DFT results

Cr solute atom at the Σ9 (221) symmetric tilt grain boundary about the [11̄0] axis in body-centred cubic Mo, one solute atom per 0.89 nm² | RPBE (remark: only its sign in r2SCAN was checked against measurements) | Rice-Wang change in work of separation per solute atom, solute at its most stable site on either fracture surface (negative if embrittling) 0.56 eV